[SevenNet-0 (machine-learned potential)] Cs3Mg3Br7Cl2 in C2/m: compression modulus = 16 GPa
[PET-MAD-S 1.6 (machine-learned potential)] ordered LaMg1.5Cd2.5 in Amm2, orthorhombic: compression modulus = 51 GPa
[PBE] ordered Ta0.5Nb0.5C in P4/mmm, tetragonal: compression modulus = 313 GPa
[SevenNet-l3i5 (machine-learned potential)] PbSrS2O6 in Pm, monoclinic: compression modulus = 42 GPa
[PBE] Ca4SrBaF12 in C2/m, monoclinic: compression modulus = 70 GPa
[PET-OMat-S (machine-learned potential)] FeNiGe2 in Pmn21: compression modulus = 138 GPa
[PET-MAD-S 1.6 (machine-learned potential)] Al4Co3Ru in Im-3m: compression modulus = 189 GPa
[MACE-MPA-0+D3(BJ) (machine-learned potential)] OsCaSrH6 in F-43m, cubic: compression modulus = 63 GPa
[MACE-MPA-0 (machine-learned potential)] NiCoRu in P3m1, trigonal: compression modulus = 228 GPa
[PBEsol] κ-carbide AlFe3C (remark: doubtful): compression modulus = 180 GPa
[CHGNet 0.3.0 (machine-learned potential)] cubic aluminum monophosphide: compression modulus = 94 GPa [experimental value: bulk modulus = 95 GPa]
[PET-OMat-S (machine-learned potential)] Ni4CoFeB6 in Cm, monoclinic: compression modulus = 267 GPa
[MACE-MPA-0 (machine-learned potential)] ordered Na0.5Li0.5O2 in P2/m, monoclinic: compression modulus = 44 GPa
[MACE-MPA-0+D3(BJ) (machine-learned potential)] ordered H2Mg0.5Zn0.5O2 in C2/m, monoclinic: compression modulus = 71 GPa
[revPBE+D3] ordered Mg0.25Cd0.25Zn0.5O in Pm, monoclinic: compression modulus = 110 GPa
[SevenNet-0 (machine-learned potential)] CdCo2Si in P4/mmm, tetragonal: compression modulus = 186 GPa
[MACE-MPA-0 (machine-learned potential)] HfZr2N3 in P21/m: compression modulus = 257 GPa
[PET-OMAD-S (machine-learned potential)] NbTi2Zr2N5 in Immm, orthorhombic: compression modulus = 258 GPa
[PET-MAD-S 1.6 (machine-learned potential)] Al3GaScYN6 in C2, monoclinic: compression modulus = 218 GPa
[PBEsol] TaTiC in Imma, orthorhombic: compression modulus = 199 GPa
[MACE-MPA-0 (machine-learned potential)] ordered Hf0.5Ti0.5N in Pmmn, orthorhombic: compression modulus = 274 GPa
[MACE-MPA-0 (machine-learned potential)] Si3C2Sn in Cmc21: compression modulus = 125 GPa
[GFN1-xTB (tight binding)] In4Ga2ScAlN8 in C2: compression modulus = 85 GPa
[Stillinger-Weber (force field)] ordered Cd0.6Zn0.4S0.6Se0.4 in R3m, rhombohedral: compression modulus = 67 GPa
[PET-OMat-S (machine-learned potential)] Ru2CuAl in Pmn21: compression modulus = 206 GPa
[PBE] Pd2PtFe3 in P4/mmm, tetragonal: compression modulus = 179 GPa
[rigid-ion Morse (force field)] ordered Mg0.5Zn0.5SiO3 in R3, rhombohedral: compression modulus = 216 GPa
[PBE+D3(BJ)] TiCl4 in P2/c: compression modulus = 12 GPa
[SevenNet-l3i5 (machine-learned potential)] Ta3CaBa2O9 in P-3m1, trigonal: compression modulus = 182 GPa
[PET-OMat-S (machine-learned potential)] ordered Hf0.8Zr0.2N in Immm, orthorhombic: compression modulus = 251 GPa
[PBE] AlCoMnSi in F-43m, cubic: compression modulus = 212 GPa
[MACE-MPA-0 (machine-learned potential)] BiInZnNi in P3m1, trigonal: compression modulus = 57 GPa